hybrid DFT (HSE06) predicts that the H-N pair (Hᵢ–N_{O}) in sinoite (disilicon dinitride oxide) has a net spin moment (charge +1) of 1 μB, a net spin moment (charge 0) of 0 μB and a net spin moment (charge -2) of 0 μB. DFT (r2SCAN) predicts that the (010) surface of Y3Mg2Au3In (Amm2) (ending in Au over Y) has a work function of 3.45 eV. r2SCAN with HSE06 band edges predicts that Al on Be's site in Ag2BeSiS4 (I-4) has an emission width at 300 K (hole capture at charge -1) of 0.41 eV. DFT (r2SCAN) gives the random-alloy phase of YBiIr₂O₇ (Fd-3m) a mixing energy of -7.5 meV/atom, an interaction parameter of -0.165 eV per shared site, a net spin moment of 0.02 μB/atom, a density of 9.84 g/cm³ and a volume above Vegard's law of -0.4 %.